Computed values

formula  symmetry  theory  result
Y2Rh5Al2Sn  P4/mbm  r²SCAN  interband ε2 (3 eV) 9.3; interband ε2 (5 eV) 11
Al2Cu2Pd2ZrHf  P-4m2  r²SCAN  interband ε2 (0.5 eV) 6.2; interband ε2 (0.75 eV) 31; interband ε2 (1 eV) 36; interband ε2 (1.25 eV) 30; interband ε2 (1.5 eV) 25; interband ε2 (2 eV) 12
Pt3Pd2Ge2  C2/m  r²SCAN  interband ε2 (3 eV) 12; interband ε2 (5 eV) 7.9
ReThI  R-3m  r²SCAN+rVV10  interband ε2 (3 eV) 9.0; interband ε2 (5 eV) 11
BiGa3In4Ba2  P-4m2  r²SCAN  interband ε2 (3 eV) 15; interband ε2 (5 eV) 4.8
SrIrSi  P213  r²SCAN  interband ε2 (0.5 eV) 54; interband ε2 (0.75 eV) 16; interband ε2 (1 eV) 12; interband ε2 (1.25 eV) 9.5; interband ε2 (1.5 eV) 11; interband ε2 (2 eV) 21
Zn3Mg9Sr  C2/m  r²SCAN  interband ε2 (3 eV) 6.0; interband ε2 (5 eV) 1.4
CoVB2  Pnma  r²SCAN  interband ε2 (3 eV) 16; interband ε2 (5 eV) 9.1
CuPd4Y2As3  P-4m2  r²SCAN  interband ε2 (0.5 eV) 62; interband ε2 (0.75 eV) 44; interband ε2 (1 eV) 28; interband ε2 (1.25 eV) 20; interband ε2 (1.5 eV) 18; interband ε2 (2 eV) 13
Mo5VNb4  P4/mmm  r²SCAN  interband ε2 (0.5 eV) 56; interband ε2 (0.75 eV) 35; interband ε2 (1 eV) 30; interband ε2 (1.25 eV) 31; interband ε2 (1.5 eV) 29; interband ε2 (2 eV) 22
Sc2Rh3Si5  C2/c  r²SCAN  interband ε2 (3 eV) 15; interband ε2 (5 eV) 10
IrRh2Y4  R-3m  r²SCAN  interband ε2 (3 eV) 8.9; interband ε2 (5 eV) 10
Ga3Cu4RhLa2  P-4m2  r²SCAN  interband ε2 (3 eV) 9.2; interband ε2 (5 eV) 7.2
In2GaSn2  C2/m  r²SCAN  interband ε2 (3 eV) 5.7; interband ε2 (5 eV) 1.4
Sc3Ag4Si4  Immm  r²SCAN  interband ε2 (3 eV) 13; interband ε2 (5 eV) 8.8
PdRhTi  P6_3/mmc  r²SCAN  interband ε2 (0.5 eV) 28; interband ε2 (0.75 eV) 20; interband ε2 (1 eV) 23; interband ε2 (1.25 eV) 25; interband ε2 (1.5 eV) 29; interband ε2 (2 eV) 42
WMo5  Cmmm  r²SCAN  interband ε2 (0.5 eV) 20; interband ε2 (0.75 eV) 21; interband ε2 (1 eV) 21; interband ε2 (1.25 eV) 18; interband ε2 (1.5 eV) 21; interband ε2 (2 eV) 31
Al4IrGe  I4_1/amd  r²SCAN  interband ε2 (0.5 eV) 35; interband ε2 (0.75 eV) 13; interband ε2 (1 eV) 7.8; interband ε2 (1.25 eV) 8.5; interband ε2 (1.5 eV) 8.6; interband ε2 (2 eV) 14
Mo6W3V2Nb  Cmmm  r²SCAN  interband ε2 (3 eV) 22; interband ε2 (5 eV) 20
Y3SbAs2  P-3m1  r²SCAN+rVV10  interband ε2 (0.5 eV) 4.1; interband ε2 (0.75 eV) 3.4; interband ε2 (1 eV) 7.9; interband ε2 (1.25 eV) 12; interband ε2 (1.5 eV) 11; interband ε2 (2 eV) 11
V4CoIr5  P4/mmm  r²SCAN  interband ε2 (0.5 eV) 80; interband ε2 (0.75 eV) 47; interband ε2 (1 eV) 31; interband ε2 (1.25 eV) 31; interband ε2 (1.5 eV) 31; interband ε2 (2 eV) 33
WFe5  F-43m  r²SCAN  interband ε2 (0.5 eV) 85; interband ε2 (0.75 eV) 54; interband ε2 (1 eV) 47; interband ε2 (1.25 eV) 28; interband ε2 (1.5 eV) 33; interband ε2 (2 eV) 31
WNb5Ta4  P4/mmm  r²SCAN  interband ε2 (0.5 eV) 34; interband ε2 (0.75 eV) 13; interband ε2 (1 eV) 8.7; interband ε2 (1.25 eV) 8.9; interband ε2 (1.5 eV) 10; interband ε2 (2 eV) 14
Bi5Sn2Sr4  P2/m  r²SCAN+rVV10  interband ε2 (3 eV) 8.5; interband ε2 (5 eV) 5.6